First-principles data

Calculations on HfTi3O8 (C222) (-2% biaxial strain in the (001) plane) with GFN1-xTB (tight binding) yield a volume of 10.5 Å³ per atom.